HSE06 hybrid DFT gives K27Li5Si32 in R3, no. 146 a magnetic moment of 0.0 μ_B/atom.